Computed values

Q: What does r²SCAN give for Sr3Ru5O15(O2) (P-1)?
A: The cell volume per atom is 14.0 Å^3/atom.

Task: estimate the r2SCAN+rVV10 result for the AsCd8Hg3MoSe3Te8 (101) surface (#1).
Answer: surface energy 0.35 J/m2

Task: estimate the r²SCAN result for Al2Mg25O28 (#166).
Answer: formation energy -2.96 eV per atom

Q: What does r2SCAN+rVV10 give for Ge2Mg4Te3 (#194)?
A: The ρ_calc is 4.82 g/cm3, the energy relative to competing phases is 127 meV per atom, the cohesion energy is 3.16 eV per atom and the DOS at E_F is 0.19 per eV per atom.

Task: estimate the HSE result for Bi2CaS4 (#166).
Answer: formation energy -0.89 eV per atom

Task: estimate the r2SCAN+U result for the Ca4Fe14O25 (01-12) surface (#150).
Answer: surface energy 1.29 J/m2

Task: estimate the r2SCAN+U result for O6SiW2 (#62).
Answer: net magnetization 0.00 Bohr magnetons per atom

Task: estimate the r2SCAN+U result for Ca16Cu31O64Sm (#2).
Answer: cell volume per atom 11.1 Å^3/atom

Task: estimate the r2SCAN+U+rVV10 result for ClCu6O8Ta (#225).
Answer: modulus of rigidity (G) 54 GPa and modulus of elasticity 147 GPa

Task: estimate the DD-r2SCANH result for AlCa2LiMg2N4 (#14).
Answer: smallest vertical gap relative to the band gap E_g, both from DD-r2SCANH 0.00 eV

Q: What does r2SCAN+rVV10 give for the Ga2O5Sb (001) surface (#63)?
A: The surface energy is 0.22 J/m2.

Task: estimate the derived from a search for surface states (r2SCAN) result for TlSe-type InS2Tl (#140).
Answer: surface-to-bulk band gap ratio (semilocal DFT) 100 %

Q: What does r²SCAN give for Ba2Nb4O7 (I4/mmm)?
A: The Wulff-averaged surface energy is 0.94 J/m2, the fractional area of the dominant set of symmetry-equivalent faces on the Wulff polyhedron is 51 %, the flatness of the equilibrium crystal shape is 1.93, the particle elongation (Gibbs–Wulff construction) is 1, the Wulff crystal sphericity is 0.80 and the formation energy ΔE_f for a 5 nm crystallite is -2.566 eV per atom.

Task: estimate the r2SCAN+rVV10 result for the point defect V_Ag^{×} in Ag5BiCs12CuSe4Ta5Te20 (#22).
Answer: total magnetic moment change ΔM upon vacancy formation 0.89 μ_B

Q: What does r²SCAN give for La8O48Sb6TcTi8W (#149)?
A: The ρ_calc is 5.56 g/cm3 and the cohesion energy is 6.15 eV per atom.

Q: What does r²SCAN give for C2Hf3Hg2 (#166)?
A: The cell volume per atom is 16.5 Å^3/atom.